B2 Hf1 Li2 O6 (space group No. 147) by r2SCAN+rVV10 => heat of formation -2.9 eV per atom
NpIr2B2C (space group I4/mmm) by DFT-r2SCAN => heat of formation -0.6 eV per atom
C₁₂H₁₂N₂O₈S (space group No. 2) by r2SCAN+rVV10 => heat of formation -0.5 eV per atom
Al1 Fe5 Si4 (space group No. 123) by DFT-r2SCAN => heat of formation -0.3 eV per atom